| Formula | Space group | System | Functional | Remark | Result | experiment |
|---|---|---|---|---|---|---|
| beta-Ga2O3 | - | C-for-O substitution paired with a Ca-for-Ga substitution (CO–CaGa) | HSE06 | shallow levels aren't counted | most negative thermodynamically stable charge state -2 e | - |
| hexagonal La2O3 | P-3m1 | F on O's site next to Sr on La's site | r2SCAN | - | metastable double acceptor level (1−/2−) above Ev 3.75 eV | - |
| Ca2BiF | P21/c | Sn-for-Bi substitution (SnBi) | r2SCAN+rVV10 with HSE06 band edges | further charges may be stable | acceptor level (0/1−) above Ev 0.58 eV; acceptor level (0/1−) below Ec 0.97 eV | - |
| BaSr2O3 | Immm | interstitial O | r2SCAN with HSE06 band edges | further charges may be stable | zero-phonon line for hole capture in charge state -2 2.26 eV; reorganisation energy λ for hole capture by a centre of charge -2 1.22 eV; mean energy of the phonons coupled to hole capture by a centre of charge -2 30 meV; lower limit of the Huang-Rhys parameter for hole capture at q = -2 40.0; classical barrier for nonradiative hole capture in charge state -2 0.22 eV; PL peak position for radiative hole capture by the -2 charge state 1.04 eV | - |
| AgInP2Se6 | P-31c | H interstitial (H_i) | r2SCAN+rVV10 with HSE06 band edges | - | transition level (1+/1−) above Ev 0.91 eV; transition level (1+/1−) below Ec 0.54 eV | - |
| MgZnSe2 | Cm | neutral Zn vacancy, site 2a at 0.75 0 0.25, Zn-rich | r2SCAN+rVV10 | - | variation of the total magnetic moment 0.0 μ_B | - |
| Mg2Rh5GeB2 | P4/mbm | Rh interstitial migration, path: the easiest that leads in all three directions | r2SCAN on a learned potential's paths | - | activation energy for migration in all three dimensions 1.77 eV | - |
| CuHg2GaS4 | I-4 | Li on Hg's site, site 2c at 0 0.5 0.25, in the growth that favours it most | r2SCAN with HSE06 band edges | - | formation energy for EF in the middle of the band gap 0.25 eV | - |
| Sn0.128W0.872S2 | R3m | chemically disordered alloy | r2SCAN+rVV10 | The semilocal gap was 0.05 eV narrower at other k-points than at the end members' valleys, so the gap is too wide by about that | E_f -0.7 eV/atom | - |
| wolframite-type GaTaO4 | - | (010) facet, outermost layer 2 O, subsurface Ga, from the bulk band edges | r2SCAN | - | electron affinity (EA) 3.6 eV | - |
| KAu(IO3)4 | C2 | (100) surface, ending in half a plane of O over half a plane of O and I | r2SCAN | - | surface energy γ 0.4 J/m² | - |
| berthierite (FeSb2S4) | Pnma | (103) facet, outermost layer S, subsurface Fe2SbS, from the bulk band edges | r2SCAN | - | electron affinity (EA) 4.2 eV | - |
| rutile (TiO2) | - | (101) facet, outermost layer O, subsurface Ti, from the bulk band edges | r2SCAN | - | electron affinity (EA) 4.7 eV | TiO2 (rutile, P42/mnm): electron affinity 3.9 eV (approximate) |
| 2H-CuFeO2 | P63/mmc | (11-20) surface, ending in CuFeO2 over CuFeO2 | r2SCAN+U | - | surface energy γ 1.0 J/m² | - |
| Hg2SnSiP4 | I-4 | (101) surface, ending in half a plane of P over Hg | r2SCAN | - | work function Φ 5.1 eV | - |
| diamond-cubic C | - | Fe interstitial migration, charge state 0, unpaired electrons: 2 | RPA+ on HSE06's orbitals | - | barrier to long-range migration in 3D 0.89 eV | - |